YCuW₂O₈ [P2/c, monoclinic], no spin by hybrid DFT (HSE06) → computed least direct gap 2.62 eV, density 7.21 g/cm³
Sc₄O₄Se₃ [Amm2, orthorhombic] by hybrid DFT (HSE06) → computed least direct gap 1.38 eV, computed band gap with spin-orbit coupling 1.36 eV
TlTbTe₂ [R3̄m, rhombohedral] by hybrid DFT (HSE06) (remark: 4f levels left out) → computed least direct gap 1.89 eV
BaCdCl4 [I41/a] by hybrid DFT (HSE06) → computed least direct gap 5.51 eV
NaSmO2 [I41/amd] by hybrid DFT (HSE06) (remark: 4f levels left out) → computed least direct gap 5.28 eV, computed band gap with spin-orbit coupling 5.19 eV
Ga₄TiO₈ [C2/m, monoclinic] by hybrid DFT (HSE06) → computed least direct gap 4.32 eV, density 5.21 g/cm³, energy above competing phases 2 meV/atom
Rb₂As₃ [Fmmm, orthorhombic] by hybrid DFT (HSE06) → computed least direct gap 0.94 eV
RbCO₂N₆ [P1̄, triclinic] by hybrid DFT (HSE06) → computed least direct gap 4.34 eV, computed band gap with spin-orbit coupling 4.34 eV
HoAuTeS [P3m1] by hybrid DFT (HSE06) (remark: 4f levels left out) → computed least direct gap 1.87 eV
24R-SiC [R3m] by hybrid DFT (HSE06) → computed least direct gap 3.80 eV; vs experimental value: SiC (3C, F-43m): smallest direct gap 6.0 eV (298 K)
Mn₅O₈ [C2/m, monoclinic] by r2SCANh → computed least direct gap 2.13 eV, density 4.99 g/cm³, energy above competing phases 3 meV/atom; vs experimental value: density 4.85 g/cm³ (monoclinic, 293 K)
double perovskite NiMnIn₂O₆ by r2SCAN+U → computed least direct gap 1.93 eV, computed band gap with spin-orbit coupling 1.78 eV